Simulation summary

Crystal & Space group & Method & Bulk modulus B$_{0}$ [GPa] \\
\hline
Ga$_{5}$Sb$_{3}$PAs & No. 1 & PET-OMat-S+D3(BJ) (machine-learned potential) & 58 \\